DFT results

compound & space group & case & theory & result \\
\hline
Rh2LaSi2C & I4/mmm, no. 139 & - & MACE-MPA-0 (machine-learned potential) & volume 16.4 Å³ per atom \\
C15 Co2Nb & - & - & GGA-PBEsol & lowest optical phonon at the zone centre (negative if imaginary) -78.76 cm⁻¹ \\
CrTi2 & Cmcm, no. 63 & +2.4% strain applied along the [010] axis & r²SCAN & calculated band gap 0.00 eV \\
CdI2-type hafnium disulfide & - & P = 2 GPa & optB88-vdW & lowest optical phonon at the zone centre (negative if imaginary) 154.7 cm⁻¹ \\
AlV3 & P4/mmm, no. 123 & - & LDA & density of states within about 0.4 eV of the Fermi level 0.840 states/eV per atom \\
In2NaI3 & Immm, no. 71 & - & r²SCAN & volume 39.8 Å³ per atom \\
NaLa2NbO6 & R3 & - & GGA-PBEsol & volume 14.0 Å³ per atom \\
Zn3Sc & Pm-3m, no. 221 & - & HSEsol & calculated band gap 0.00 eV \\
Cs2SCl4Br2 & I4/mmm, no. 139 & - & WC & volume 30.0 Å³ per atom \\
Mg4RbSb3 & R-3m, no. 166 & - & r²SCAN & formation energy -0.59 eV per atom \\
Nb10SnPb & C2/m & - & optB86b-vdW & density of states within about 0.4 eV of the Fermi level 0.849 states/eV per atom \\
GaBNAs & P-6m2 & -3% biaxial strain in the (0001) plane & rev-vdW-DF2 & lowest optical phonon at the zone centre (negative if imaginary) -129.1 cm⁻¹ \\